Within HSE06, a niobium dopant on a gallium site (Nb_Ga) in wurtzite GaN [#186] (charge 0, spin 1, about C3v symmetry, nucleus: Ga with 4 N at 1.94 to 1.97 Å, 3.09 Å from the atom with the most spin, mean of 3 alike) is found to have an e²qQ/h for ⁶⁹Ga of -5.94 MHz, a quadrupole asymmetry parameter of 0.22, a local spin population from Voronoi analysis of 0.015 electrons, a s-orbital spin population in the atom's PAW sphere of 0.005 electrons, a p-projected spin magnetization within the atom's PAW sphere of 0.003 electrons and an atomic d spin population ρ_d (PAW sphere) of 0.003 electrons.